Computed values

* SrB2C2 (space group P4/mbm): MS-B86bl formation energy -0.32 eV per atom
* CsNaSe (space group P-6m2): vdW-DF-cx formation energy -1.23 eV per atom